Simulation summary

As1 Bi2 In8 P3 [Pm]
functional: vdW-DF2
density of states within about 0.4 eV of the Fermi level: 0.451 states/eV per atom

Y5HfN6 [C2/m], at 15 GPa
functional: r2SCAN+D3(BJ)-ATM+SOC
density of states within about 0.4 eV of the Fermi level: 0.113 states/eV per atom

Li1 O2 [Pa-3]
functional: r2SCAN-L
density of states within about 0.4 eV of the Fermi level: 1.246 states/eV per atom

Au1 Pd9 Sn2 [P-3m1], in the unit cell of Ni9AuSn2
functional: DFT-r2SCAN
density of states within about 0.4 eV of the Fermi level: 0.345 states/eV per atom